Simulation summary

Compound  Space group  Functional  Remark  Result
Sr9Fe5WO21  Cm  r2SCAN+U  the magnetic order is undecided  largest atom-resolved magnetic moment 3.85 Bohr magnetons; Js 0.30 T; abs((N_↑ − N_↓)/(N_↑ + N_↓)) at EF 100 %; FM stabilisation energy against the most favourable competing order -11 meV per magnetic atom
La-Ru-Os compound La₂RuOs₃  #166  r2SCAN  -  largest atom-resolved magnetic moment 0.38 Bohr magnetons; Js 0.09 T; abs((N_↑ − N_↓)/(N_↑ + N_↓)) at EF 6 %; FM stabilisation energy against the most favourable competing order 4.9 meV per magnetic atom
Mg₉Ni₆Ga₄O₂₁ (magnesium nickel gallium oxide)  #2  r2SCAN+U  the magnetic order is undecided  largest atom-resolved magnetic moment 1.67 Bohr magnetons; Js 0.12 T; FM stabilisation energy against the most favourable competing order -22 meV per magnetic atom
VSbS₃  #148  r2SCAN+rVV10  the magnetic order is undecided  largest atom-resolved magnetic moment 1.66 Bohr magnetons; Js 0.21 T; FM stabilisation energy against the most favourable competing order 0.0 meV per magnetic atom